Calculated properties

formula, space group, case, experiment, method, remark, specific surface energy [J/m2]
PbFBr, P4/nmm, "(100) surface, 10.4 Å film", -, rev-vdW-DF2, doubtful: it includes the strain energy of another functional's geometry, 0.43
Ni4GeSi, Pmn21, "(100) surface, 3.7 Å film", -, PET-OMat-S (machine-learned potential), -, 1.71
orthorhombic ZrSi2 (zirconium disilicide), Cmcm, "(001) face, 3.7-Å-thick slab", -, DFT-PBEsol, -, 1.80
L12 In3Sc(111) surface, -, 5.1-Å-thick slab, -, DFT-PBEsol, -, 0.84
orthorhombic MnAs (manganese arsenide), Pnma, "(100) face, 5.4-Å-thick slab", -, DFT-PBEsol, -, 2.06
trigonal indium gallium nitride (InGa5N6), P31m, "(10-10) face, 14.6-Å-thick slab", -, PET-OMat-S (machine-learned potential), -, 1.56
monoclinic intermetallic Fe2Ni3(100) surface, C2/m, 10.7-Å-thick slab, -, EAM (force field), -, 1.74
MoFePtNi, P4mm, "(110) surface, 5.7 Å film", -, DFT-PBE, -, 2.35
MoTiC2, P-6m2, "(11-20) surface, 7.1 Å film", -, DFT-PBEsol, -, 2.37
hcp silver(11-20) surface, P63/mmc, 4.4-Å-thick slab, Ag (Fm-3m): mean surface energy 1.13 J/m² (solid-vapor), WC, doubtful: it includes the strain energy of another functional's geometry, 1.16
hexagonal intermetallic Mn3Sn(0001) surface, P63/mmc, 4.2-Å-thick slab, -, MACE-MPA-0 (machine-learned potential), -, 1.15
tetragonal Zr2CN(110) surface, P4/mmm, 4.7-Å-thick slab, -, RPBE, doubtful: it includes the strain energy of another functional's geometry, 1.35
monoclinic ordered Sn0.2Ge0.8Te(010) surface, Cm, 6.3-Å-thick slab, -, SevenNet-l3i5 (machine-learned potential), doubtful: the cell's symmetry or starting geometry may have kept it from a lower structure, 0.32
monoclinic GeSi3C3Sn(010) surface, Cm, 10.3-Å-thick slab, -, DFT-PBE, doubtful: it includes the strain energy of another functional's geometry, 1.68
tetragonal intermetallic Al2MnCu(110) surface, P4/mmm, 7.9-Å-thick slab, -, DFT-r2SCAN, doubtful: it includes the strain energy of another functional's geometry, 1.48
monoclinic strontium zinc tungstate(010) surface, -, 11.4-Å-thick slab, -, DFT-PBE, -, 1.03
HgMg2SeTe2, Imm2, "(100) surface, 6.7 Å film", -, DFT-PBEsol, -, 0.32
2H-gallium antimonide(11-20) surface, -, 10.8-Å-thick slab, -, DFT-PBEsol, -, 0.49
α-lithium aluminate(11-20) surface, R-3m, 5.7-Å-thick slab, -, revPBE, doubtful: it includes the strain energy of another functional's geometry, 1.99
tetragonal intermetallic HfWFe2(110) surface, P4/mmm, 8.5-Å-thick slab, -, RPBE, doubtful: it includes the strain energy of another functional's geometry, 1.89
MnZnPd2, Pmmm, "(110) surface, 9.0 Å film", -, PW91, doubtful: it includes the strain energy of another functional's geometry, 1.21
rhombohedral ordered Hg0.5Zn0.5S0.5Se0.5(11-20) surface, R3m, 6.2-Å-thick slab, -, MACE-MPA-0 (machine-learned potential), -, 0.25
hcp Mg, P63/mmc, "(10-10) surface, 11.0 Å film", Mg (P63/mmc): mean surface energy 0.79 J/m², PET-MAD-S 1.6 (machine-learned potential), -, 0.69
orthorhombic ordered TiSi0.5Ge0.5(010) surface, Cmmm, 6.5-Å-thick slab, -, vdW-DF-C09, doubtful: it includes the strain energy of another functional's geometry, 1.43